Crystal & Symmetry & System & Method & Remark & Result \\
\hline
aqueous [TeO(C2O4)(OH)3]⁻ & - & octahedral, singlet, ligand bound by 2 carboxyl O; ligand, in any protonation state: oxalate & B3LYP-D4/C-PCM with 12 explicit outer waters & - & ⟨r(Te–O_carboxyl)⟩ 2.106 angstrom; average Te=O bond length 1.857 angstrom; mean tellurium–oxygen distance for coordinated OH⁻ 1.951 angstrom; number of H-bonds donated by the solute to the outer waters 3; number of HOH···solute hydrogen bonds from the outer waters 6 \\
NH2/NH-terminated amorphous Si3N4 (4.3 NH2/nm², 4.3 NH/nm²) & - & tetrakis(dimethylamido)hafnium adsorbed on a full inhibitor layer of butylamine (bound by BuNH2 → C4H11N*; 1.7 per nm²), less one molecule per cell,, supercell area of 1.16 nm² & transition-state theory on optB88-vdW//r2SCAN+rVV10 & not checked against measurements; one patch of a glass that a learned potential made; the slab has a lower form; with estimated vibrations & activation energy for molecular desorption from the Arrhenius equation at 250 °C 1.60 eV; log10(k_des/s⁻¹) for molecular desorption at 150 °C 4.7; log10(k_des/s⁻¹) for molecular desorption at 250 °C 8.4; log10(k_des/s⁻¹) for molecular desorption at 350 °C 10.8 \\
amorphous TiO2 with 4.1 OH/nm² & - & reaction O-H* + Ru(EtCp)2 → O-Ru(EtCp)* + EtCpH (Ru(EtCp)2 = bis(ethylcyclopentadienyl)ruthenium) at a full inhibitor layer of acetylacetone (enol) (bound by Hacac + OH* → C5H7O2* + H2O; 2.0 per nm²), supercell area of 1.46 nm² & r2SCAN+rVV10 & not checked against measurements; from a constrained structure, not a true saddle; one patch of a glass that a learned potential made & ΔETS (vs. separated reactants) 2.03 eV; reaction barrier from the adsorbed state 3.16 eV; ETS(inhibited) − ETS(uninhibited), each at its best site 1.63 eV \\
CH3Br(ads) on Mo(111) & - & - & optB88-vdW//rev-vdW-DF2 & the same calculation in rev-vdW-DF2 missed its lab check & adsorption energy ΔE_ads (exothermic negative) -0.74 eV; formation energy (gas-phase references: CH4, HBr, H2) -0.01 eV \\
silicon & - & point defect Cl_{Si}, charge +2, spin 1/2, about C2v symmetry, nucleus: Si with 4 Si at 2.35 to 2.37 Å, 3.54 Å from the atom with the most spin, mean of 2 alike & PBEsol on HSE06 geometries & another electronic state than HSE06's & net spin within the atom's Voronoi cell 0.006 electrons \\
gas-phase ion-pair formation e⁻ + SiMe2(SMe) → SiMe(SMe)⁺ + CH3⁻ + e⁻ & - & - & PBE0-D3(BJ)//ωB97X-D3(BJ) & not checked against measurements & thermodynamic energy threshold E_thr at 0 K 10.13 eV \\
interstitial chlorine in amorphous gallium zinc oxide (Ga:Zn = 5:1) & - & at a site where it rests at charge -1 as a chloride ion, with Cl bonded to Ga at 2.26 Å, Fermi level at the conduction band minimum, against ½Cl2 & r2SCAN meta-GGA & a learned potential made the glass; not checked against measurements; one site in one model; includes a lasting rearrangement of the glass & formation energy of the defect in the -1 charge state -1.68 eV \\
the gas-phase ligand exchange MoF6 + TiCl4 → MoClF5 + TiCl3F & - & - & ωB97M-V//ωB97X-D3(BJ) & not checked against measurements & ΔH_rxn at 298 K 7.0 kJ mol⁻¹; molar Gibbs energy change on reaction at 100 °C and a pressure of 1 bar -2.9 kJ mol⁻¹; molar Gibbs energy change on reaction at 200 °C and a pressure of 1 bar -5.6 kJ mol⁻¹; molar Gibbs energy change on reaction at 300 °C and a pressure of 1 bar -8.4 kJ mol⁻¹; molar Gibbs energy change on reaction at 400 °C and a pressure of 1 bar -11.1 kJ mol⁻¹ \\
BH2N(C(CH3)(NCH3))(CH3)(ads) on Ru(10-11) & - & - & rev-vdW-DF2 & - & smallest bond length between B of the adsorbate and Ru of the surface 2.17 angstrom; smallest bond length between H of the adsorbate and Ru of the surface 1.85 angstrom; smallest bond length between N of the adsorbate and Ru of the surface 2.12 angstrom; smallest bond length between C of the adsorbate and Ru of the surface 2.11 angstrom; longest intra-adsorbate B-H bond length 1.33 angstrom; B–N bond length in the adsorbate 1.51 angstrom \\
the gas-phase ion-pair formation e⁻ + SeO2F → SeOF⁺ + O⁻ + e⁻ & - & - & ωB97M-V//ωB97X-D3(BJ) & not checked against measurements & thermodynamic energy threshold E_thr at 0 K 10.78 eV \\
an isolated pair of neutral O and Kr atoms & - & lowest electronic state found, head-on collision, by centre-of-mass energy & scalar-relativistic PBE0 & not checked against measurements & r_min(E = 1000 eV) 0.4199 angstrom; r_min(E = 3000 eV) 0.2716 angstrom \\
single F-for-O substitution in an amorphous oxide with cation composition In:Ga:Zn = 3:1:2 & - & at the oxygen site with four indium nearest neighbours at 2.08, 2.16, 2.20 and 2.28 Å prior to defect formation & HISS & a learned potential made the glass; not checked against measurements; one site in one model & transition level (+1/-1) below Ec -0.32 eV \\
alpha-tellurium dioxide & P4_12_12, no. 92 & point defect In_{Te} & r2SCAN with HSE06 band edges & the host's gap may be too narrow; the carriers probably lie mostly on the host's atoms & transition level (-1/-3) above Ev 3.18 eV; transition level (-1/-3) below Ec 0.98 eV \\
gas-phase dissociative electron attachment e⁻ + SbH2(SiMe3) → SbH2 + SiMe3⁻ & - & - & PBE0-D3(BJ)//ωB97X-D3(BJ) & not checked against measurements & thermodynamic energy threshold E_thr at 0 K 1.87 eV \\
InGaZnO4 quenched into the amorphous state at 3 K ps⁻¹ & - & In atom (bonded to 4 O; to 5 O without the defect; 3.23 Å from the defect) at an O vacancy (charge +2; the missing O was bonded to 1 In, 1 Ga and 1 Zn; nearest metals Zn at 2.3 Å, Zn at 2.8 Å, Ga at 3.0 Å, Ga at 3.0 Å and In at 3.2 Å) & r2SCAN meta-GGA & such values missed their lab check, which had only other elements; a learned potential made the glass & ¹¹⁵In quadrupolar coupling constant C_Q -329 MHz; asymmetry parameter η of the electric field gradient tensor 0.57 \\
fluorinated α-Al2O3(0001) with 10.2×10¹⁴ F/cm² & - & reaction Al* + 3 F* + 3 SiI4(g) → Al vacancy + AlI3(g) + 3 SiFI3(g) at a top Al atom (originally bonded to 3 F and 3 O), for a reconstructed variant of the surface, lateral cell area 1.37 nm² & RPBE//r2SCAN+rVV10 & r2SCAN+rVV10 missed its lab check on which materials etch; the starting site has a lower form; the surface has many rebuilt forms, and lower ones may exist & overall reaction energy per atom removed 2.22 eV \\